DFT results

optB88-vdW predicts that a (010)-oriented surface of TiVSi4 [#38] (5.2 Å film) has a work function of 4.8 eV.
PBE gives a (110)-oriented surface of LuTiN2 [#123] (4.5 Å film) a work function of 1.9 eV.
PBE predicts that a (110)-oriented surface of Nb2WCrN2 [#99] (4.3 Å film) (remark: doubtful) has a work function of 3.8 eV.
PBEsol predicts that the (110) surface of HfTiN2 [P4/mmm] (4.4 Å film) has a work function of 2.7 eV.
LDA gives the neutral Sn vacancy (VSn) in a sheet of SnO (36-atom cell) a work function of 5.5 eV.
PBE predicts that a (110)-oriented surface of La2AuZn [#123] (8.0 Å film) has a work function of 3.1 eV.
PBE predicts that the (11-20) surface of LiGeSi [R3m] (11.6 Å film) has a work function of 4.2 eV.
r2SCAN predicts that the (001) surface of pyrite-type NiS2 [Pa-3] (11.0 Å film) has a work function of 5.0 eV.
PBE gives a (11-20)-oriented surface of TaNbC2 [#187] (5.5 Å film) a work function of 4.0 eV.
PBEsol gives the (010) surface of YScIn2N4 [C2/m] (8.3 Å film) a work function of 3.9 eV.
PBEsol gives a (010)-oriented surface of ZrTiN2 [#59] (8.8 Å film) a work function of 2.5 eV.
HSE06 gives Si-site Ga (GaSi) in a sheet of Si2CO2 (1 in 8) (remark: doubtful: the k-mesh, or the interpolation on it, may be too coarse) a work function of 7.1 eV.